{"formula": "HfNiP", "sg": "Pnma, orthorhombic", "case": "(010) surface plane, slab thickness = 5.5 Å", "xc": "r2SCAN", "DOS near E_F (about ±0.2 eV) [states/eV per atom]": 0.683}
{"formula": "Mg2YAg", "sg": "F-43m", "case": "(110) surface, 7.4 Å film", "xc": "PBEsol", "DOS near E_F (about ±0.2 eV) [states/eV per atom]": 0.885}